{"compound": "chalcopyrite CdSiSb2", "method": "perturbation theory (r²SCAN)", "electronic permittivity, as AMSET was given it": 14.6}
{"compound": "CrOF", "space_group": "Pmmn, No. 59", "system": "temperature: 300", "method": "HSE06+D3", "share of the heat-carrying phonons' scattering that is by four-phonon collisions at 300 K by the Boltzmann equation in HSE06 [%]": 8.0, "free path beyond which half of the heat is carried at 300 K by the Boltzmann equation in HSE06 [nm]": 85.9}
{"compound": "Hf2Se", "space_group": "P63/mmc", "method": "optB86b-vdW", "formation energy [eV/atom]": -0.8}
{"compound": "AlSiO3", "space_group": "P-31m", "method": "r2SCAN", "shear modulus [GPa]": 97, "Young's modulus [GPa]": 244}
{"compound": "Bi2CdSr", "space_group": "I4/mmm, No. 139", "method": "r2SCAN", "density [g/cm³]": 8.07, "energy above competing phases [meV/atom]": -4, "cohesive energy [eV/atom]": 2.44, "states at Fermi level [per eV per atom]": 0.21, "expt.": "density = 8.35 g/cm³ (SrZnBi2 type, single crystal, X-ray density, X-ray diffraction)"}
{"compound": "zincblende beryllium polonide", "method": "HSE06", "calculated least direct gap [eV]": 2.44, "calculated band gap with spin-orbit coupling [eV]": 1.41}
{"compound": "Ca3Al2O6", "space_group": "R-3m", "method": "r²SCAN+rVV10 with independent particles and HSE06's gap, at long wavelengths", "long-wave birefringence by independent particles": 0.020, "long-wave refractive index by independent particles": 1.71, "expt.": "Ca3Al2O6 (cubic, Pa-3): refractive index = 1.71 (at 589 nm, light microscopy)"}
{"compound": "perovskite CrMn2SbO6", "method": "r²SCAN+U", "shear modulus [GPa]": 94, "Young's modulus [GPa]": 243}
{"compound": "ordered In0.75Al0.25N", "space_group": "Cm, No. 8", "method": "r²SCANh", "calculated band gap [eV]": 1.4}
{"compound": "magnesium hydroxide fluoride (Mg(OH)F)", "space_group": "Pnma, No. 62", "method": "AMSET without the carriers' screening of phonons (r²SCAN's bands fitted to HSE06's, with spin-orbit coupling)", "share of polar phonons in the pure crystal's scattering of holes at 600 K [%]": 96, "ratio of the best axis's peak power factor with holes at 600 K by AMSET to the worst axis's at that doping": 486.1, "peak power factor with holes at 600 K by AMSET along the best axis [μW/(cm K²)]": 4.5, "conductivity with 10¹⁹ holes per cm³ at 600 K by AMSET [S/cm]": 1, "mobility with 10¹⁹ holes per cm³ at 600 K by AMSET [cm²/(V s)]": 1}
{"compound": "Ga2GeO5", "space_group": "P21/c", "method": "r²SCAN+rVV10", "density [g/cm³]": 4.99, "energy above competing phases [meV/atom]": 37, "cohesive energy [eV/atom]": 5.06, "expt.": "Ga2GeO5 (Pnnm): density = 4.98 g/cm³"}
{"compound": "Sc4GeTe4", "space_group": "P4_1, No. 76", "system": "temperature: 300", "method": "r²SCAN+rVV10", "remark": "without scattering by electrons; metallic, and in good metals electrons carry most of the heat; the lattice part leaves out scattering by electrons, so may be too high", "lattice thermal conductivity in its best direction at 300 K by the Boltzmann equation in r2SCAN [W/(m K)]": 4.45, "mean lattice thermal conductivity with one isotope of each element at 300 K by the Boltzmann equation in r2SCAN [W/(m K)]": 4.24, "lattice thermal conductivity along a at 300 K by the Boltzmann equation in r2SCAN [W/(m K)]": 4.05, "lattice thermal conductivity along b at 300 K by the Boltzmann equation in r2SCAN [W/(m K)]": 4.05, "lattice thermal conductivity along c at 300 K by the Boltzmann equation in r2SCAN [W/(m K)]": 4.45}